First-principles data

According to HSE06, FrKSe5 (Cm) has a theoretical least direct gap of 1.96 eV, a theoretical band gap with spin-orbit coupling of 1.72 eV and a theoretical least direct gap with spin-orbit coupling of 1.91 eV.
At the r²SCAN+rVV10 shifted to the HSE06 gap level, Tl2SrZrSe4 (#10) shows a refractive index at long wavelengths of 2.98, an electronic permittivity of 8.87, a refractive index at 589 nm of 3.67, a birefringence at long wavelengths of 0.397, a birefringence at 589 nm of 1.093 and an onset of direct absorption at 1 per μm of 1.63 eV.